{"compound": "SbBr2Cl", "space_group": "Cc, no. 9", "method": "PBE+D3", "computed bandgap [eV]": 1.99}
{"compound": "Na2ZnSiTe4", "space_group": "C2, no. 5", "method": "r²SCAN+rVV10", "energy relative to competing phases [meV per atom]": 39}
{"compound": "TlBF4", "space_group": "I41/amd, no. 141", "method": "r2SCAN", "remark": "without LO-TO splitting", "ω_max(Γ) [1/cm]": 1042}
{"compound": "BaCeNi2P2", "space_group": "P-3m1, no. 164", "method": "r2SCAN", "magnetic moment per atom [μ_B/atom]": 0.00}
{"compound": "Co2NiBe3", "space_group": "Cmcm, no. 63", "system": "element: Ni", "method": "r²SCAN, harmonic", "RMS displacement of Ni along one axis at 298 K (r2SCAN) [Å]": 0.058}
{"compound": "HfFeC2", "space_group": "Amm2", "method": "r2SCAN", "magnetic moment per atom [μ_B/atom]": 0.00}
{"compound": "MgSnGeTe3", "space_group": "P3m1, no. 156", "method": "r²SCAN+rVV10", "calculated density [g/cm3]": 5.88, "energy relative to competing phases [meV per atom]": 59, "E_coh [eV/atom]": 3.21}
{"compound": "SrPtSi", "space_group": "P213", "method": "r2SCAN", "formation enthalpy [eV/atom]": -1.09}
{"compound": "Cs2SnP2O7", "space_group": "P4bm, no. 100", "method": "r²SCAN+rVV10", "magnetic moment per atom [μ_B/atom]": 0.00}
{"compound": "Ti2AlN", "space_group": "P63/mmc, no. 194", "method": "PBEsol, at 300 K with vibrations", "PBEsol volume at 300 K including vibrational effects [Å³/atom]": 13.00}
{"compound": "ScRhH4", "space_group": "P4/mmm, no. 123", "method": "r2SCAN", "volume per atom [Å³/atom]": 7.8}
{"compound": "TlBH4", "space_group": "P42/nmc, no. 137", "method": "r2SCAN", "calculated density [g/cm3]": 4.68, "energy relative to competing phases [meV per atom]": 5, "E_coh [eV/atom]": 3.02}
{"compound": "cubic NbN", "lab value": "NbN (hexagonal): formation enthalpy = -56.8 kcal/mol", "method": "r2SCAN", "formation enthalpy [eV/atom]": -1.10}
{"compound": "La4Pt3", "space_group": "I-43d, no. 220", "method": "PBEsol", "formation enthalpy [eV/atom]": -0.95}
{"compound": "NbOCl2", "space_group": "Pmn21, no. 31", "lab value": "NbOCl2 (C2): formation enthalpy = -185 kcal/mol, or -2.01 eV/atom", "method": "r²SCAN+rVV10", "formation enthalpy [eV/atom]": -2.13}
{"compound": "Na2Ti2Sb2O", "space_group": "I4/mmm, no. 139", "method": "r²SCAN+rVV10", "formation enthalpy [eV/atom]": -1.26}